Computed values

Task: estimate the r2SCAN result for Zn substituting for Al in platinum dialuminide (space group #225) (element-rich limits at μi = μi(pure element) or where a vacancy formation energy reaches zero, other compounds neglected) (remark: not checked against measurements).
Answer: solution energy (Pt-rich, Zn from bulk Zn) -0.61 eV and solution energy (Al-rich, Zn from bulk Zn) 0.84 eV